DFT results

V_O–H pair near the amorphous SiO2/β-Ga2O3(-201) heterointerface, 1.0 Å into the β-Ga2O3 from interface 1
functional: hybrid DFT (HSE06)
remark: one site in one model; not checked against measurements
binding energy (positive if bound) relative to a free H atom (charge +1 before and after): 3.79 eV
binding energy (positive if bound) relative to a free H atom (Fermi level at the CBM of β-Ga2O3): 3.01 eV

hexagonal La2O3 (P-3m1, #164), Bi(La) center, net spin 1 μB at charge +1 and 0 μB at charge 0
functional: DD-r2SCAN
remark: one charge is never the lowest (negative U); the host also self-traps holes; such values missed their lab check
vertical emission energy if radiative (hole capture at charge 0): 0.46 eV
vertical photoionization energy (hole release from charge +1): 2.29 eV